DFT results

According to r²SCAN+rVV10, the reaction B-N + HCl → B-Cl + H-N of one molecule with one B-N bond in amorphous sp²-BN (at one 1.44 Å bond picked as typical, with the attacked B bonded to 3 N, and the leaving N to 3 B at angles of 110° and 119° to the bond, in the product) (remark: the glass is a bond-switching model) has a net Bader charge of the boron atom under attack of 2.16 e, an atoms-in-molecules (AIM) net charge of the leaving nitrogen of -1.92 e, a Bader charge of the molecule-derived Cl of -0.73 e and a QTAIM charge of the transferred H atom of 0.42 e.